reaction CH₃C(CH₂)N* → CH₂C(CH₂)N* + H* on NiAl(100) / non-spin-polarized r2SCAN+rVV10//rev-vdW-DF2 (remark: the same calculation in rev-vdW-DF2 missed its lab check; these minima needn't be the lowest) / ETS − E_min, with min the local minimum just before the transition state 1.009 eV / reverse barrier from the local minimum just after the transition state 0.170 eV